When WSe2 (P63/mmc) is measured, the refractive index is 4.5.
Task: estimate the rev-vdW-DF2 result for 2H-WSe2 [P63/mmc].
Answer: absorption edge at α = 10 μm⁻¹ 1.822 eV, optical reflectivity at a wavelength of 589 nm 44.19 %, 589 nm refractive index 4.771, imaginary part of the refractive index at 589 nm 0.945, 193 nm refractive index 1.651 and imaginary part of the refractive index at 193 nm 2.379

Task: estimate the MACE-MPA-0 (machine-learned potential) result for Mg2GeSiO6 [Cc] ([001] axis strained uniaxially by -1.2%).
Answer: volume 10.9 Å³ per atom

Q: What does PBEsol+SOC give for Ti3Cr2C2N3 [I4mm]?
A: The D(E) averaged from about 0.2 eV below to about 0.2 eV above EF is 0.515 states/eV per atom, the maximum local spin moment is 2.299 Bohr magnetons and the maximum absolute local orbital moment is 0.037 Bohr magnetons.

Q: What does SevenNet-l3i5 (machine-learned potential) give for CuCo5 [C2/m]?
A: The E_form is 0.06 eV per atom.

Task: estimate the HSE06+D3(BJ) result for Hf2TaS5Te [P3m1] ((0001) biaxial strain, ε∥ = +1.6%, ε⊥ = 0).
Answer: calculated bandgap energy 0.00 eV

Q: What does SevenNet-0 (machine-learned potential) give for NbFeAs [P-62m] (remark: not the ground state)?
A: The polycrystalline shear modulus in the Voigt-Reuss-Hill approximation is 31.49 GPa, the Hill-averaged Young's modulus is 89.90 GPa, the elastic stiffness constant C11 is 226.0 GPa, the elastic stiffness constant C12 is 185.5 GPa, the elastic stiffness constant C13 is 194.6 GPa and the elastic stiffness constant C33 is 276.2 GPa.

Q: What does WC give for Mg3Cd2Zn3O8 [Cm] (at 3 GPa)?
A: The calculated direct band gap is 0.619 eV.

Task: estimate the HISS result for Nb8Ag [I4/mmm].
Answer: volume 17.8 Å³ per atom